crystal, symmetry, case, functional, result
CaGa2In2Ti2, Imm2, -, SCAN+rVV10, DOS near EF (about ±0.4 eV) 0.726 states/eV per atom; excess enthalpy over a mechanical mixture of I4/mmm CaTi2Ga4 and I4/mmm CaTi2In4 34.98 meV per atom
B3CMo4Ta2, Amm2, -, rev-vdW-DF2, DOS near EF (about ±0.4 eV) 0.527 states/eV per atom
Hf3Rh2CuGaAl2, Cm, "neutral Hf vacancy (site 2 of 2), 27-atom cell", DFT (r2SCAN), DOS near EF (about ±0.4 eV) 0.454 states/eV per atom
B2Fe2Ni, P4/mbm, "point defect Al(Fe), sublattice concentration 1/16", DFT-PBEsol, DOS near EF (about ±0.4 eV) 0.773 states/eV per atom; spin polarization P close to the Fermi level -15.94 %; total magnetization of the cell 23.31 Bohr magnetons; maximum local spin moment 1.600 Bohr magnetons